InB₃P₄ [R3m], at 10 GPa / PBEsol / lowest optical phonon at the zone centre (negative if imaginary): 37.87 cm⁻¹